DFT results

When SiMe3Cl adsorbed on GaN(0001), with H on three in four of the top Ga atoms (adsorbed as the whole molecule, 0.95 per square nanometre) is calculated with rev-vdW-DF2//r²SCAN+rVV10 (remark: not checked against measurements; the slab has an unscreened polarization field; at best metastable, as a reacted form is lower in r2SCAN+rVV10; a bond of the surface opens), the ΔE_ads (negative means binding) is -0.84 eV.

We ran optB88-vdW//rev-vdW-DF2 on HCOOH adsorbed on Ru(0001) precovered with 1.9 chd per nm² (1.59 nm² cell, chd: 1,3-cyclohexadiene) (remark: the same calculation in rev-vdW-DF2 missed its lab check on clean surfaces) and found that its binding energy to the surface (negative if bound) is -0.90 eV.

We ran rev-vdW-DF2 on NH3 adsorbed on Mo(110) precovered with 2.3 acac per nm² (1.75 nm² cell, acac: acetylacetonate) (remark: this method missed its lab check on clean surfaces; the layer has a lower arrangement that the search missed) and found that its binding energy to the surface (negative if bound) is -1.06 eV.

When Si2H6 adsorbed on Co/Si-terminated CoSi(100) precovered with 8.5 Cl per nm² (1.17 nm² cell) is calculated with RPBE//rev-vdW-DF2 (remark: the same calculation in rev-vdW-DF2 missed its lab check on clean surfaces; the surface itself rearranges; it may split as it lands), the binding energy to the surface (negative if bound) is 0.18 eV.

We ran vdW-DF2 on pyridine/Ni(100), clean surface (adsorbed as the whole molecule, 1.04 per square nanometre) (remark: the same calculation in r2SCAN+rVV10 missed its lab check) and found that its ΔE_ads (negative means binding) is -0.90 eV.

We ran rev-vdW-DF2 on adsorbed Ru(EtCp)2 on an adsorbate-free Cu(100) surface (adsorbed as the whole molecule, 0.99 per square nanometre) (remark: the same calculation in r2SCAN+rVV10 missed its lab check; partly dissociated, with a bond stretched by over 18%) and found that its ΔE_ads (negative means binding) is -0.83 eV.

When SiH3OCH(CH3)2 adsorbed on Si/Ti-terminated Ti5Si3(0001) is calculated with rev-vdW-DF2 (remark: this method missed its lab check; the program warned about an electronic state), the binding energy to the surface (negative if bound) is -2.97 eV and the formation energy relative to CH4(g), H2O(g), SiH4(g) and H2(g) is -1.53 eV.

When aniline adsorbed on bare monoclinic ZrO2(001) (adsorbed as the whole molecule, 0.93 per square nanometre) is calculated with HSE06-D3//r²SCAN+rVV10 (remark: the surface is metastable, as it has a lower form), the ΔE_ads (negative means binding) is -1.64 eV.

We ran HSE06-D3//r²SCAN+rVV10 on MoCl5 adsorbed on the hydroxylated (010) surface of β-Ga2O3 bearing 5.8 terminal OH/nm² and 5.8 bridging OH/nm² (adsorbed as the whole molecule, 0.73 per square nanometre) (remark: not checked against measurements; at best metastable, as a reacted form is lower in r2SCAN+rVV10; a bond of the surface opens) and found that its ΔE_ads (negative means binding) is -2.49 eV.

We ran ωB97M-V//r²SCAN+rVV10 on AsH3 on rutile TiO2(110) with a chlorinated surface of 2.6 terminal and 2.6 bridging Cl per nm² (adsorbed as the whole molecule, 0.87 per square nanometre) (remark: not checked against measurements; depends on the slab's thickness) and found that its ΔE_ads (negative means binding) is -0.88 eV.

We ran rev-vdW-DF2 on Rh(CH2CHCH2)(CO)2/RhSi(011) (MnP-type, b < a < c setting, Si-terminated) with 20.2 Rh/nm² preadsorbed (simulation cell of 1.58 nm² in the surface plane) (remark: this method missed its lab check on clean surfaces; an adsorbed state may be short-lived; it may split as it lands) and found that its binding energy to the surface (negative if bound) is -4.58 eV and its change in adsorption energy relative to the clean surface (positive = weaker binding) is -1.76 eV.

When MoO2Cl2 adsorbed on bare Au(111) (coverage 0.86 per nm², intact) is calculated with r²SCAN+rVV10 (remark: this method missed its lab check; the real surface's reconstruction is left out), the ΔE_ads (negative means binding) is -0.66 eV.

When WF6 adsorbed on AlN(0001) with 3/4 ML F (three F per four top Al atoms) (adsorbed as the whole molecule, 1.00 per square nanometre) is calculated with RPBE-D3//r²SCAN+rVV10 (remark: not checked against measurements; the slab has an unscreened polarization field; a bond of the surface opens), the ΔE_ads (negative means binding) is -1.50 eV.

When GeH4 on α-cristobalite SiO2 (101) with 4.9 F per square nanometre (adsorbed as the whole molecule, 0.61 per square nanometre) is calculated with ωB97M-V//r²SCAN+rVV10 (remark: not checked against measurements), the ΔE_ads (negative means binding) is -0.22 eV.

When SiHCl3 coadsorbed with a pre-existing N(CH3)2 adlayer (3.7 per nm²) on Si-terminated C54-TiSi2(111) (simulation cell of 1.36 nm² in the surface plane) is calculated with r²SCAN+rVV10//rev-vdW-DF2 (remark: the same calculation in rev-vdW-DF2 missed its lab check on clean surfaces), the binding energy to the surface (negative if bound) is -0.41 eV.

We ran optB88-vdW//rev-vdW-DF2 on TiCl4* on Al-terminated Al3Ti(110) precovered by CH3* at 7.1 nm⁻² (simulation cell of 1.4 nm² in the surface plane) (remark: the same calculation in rev-vdW-DF2 missed its lab check on clean surfaces; the layer has a lower arrangement that the search missed; the layer is metastable) and found that its binding energy to the surface (negative if bound) is -0.48 eV.